Computed values

HSE gives a nearest-neighbor Cu_i–Mg_Hf pair in baddeleyite-type hafnium(IV) oxide (remark: shallow levels aren't counted) a max. stable charge state of 2 e and a lowest stable q of -3 e. HSE gives Si on C's site next to a vacancy of C in 4H-SiC (P63mc) (remark: Si_C–v_C can rearrange into a lower defect; shallow levels aren't counted) a max. stable charge state of 2 e.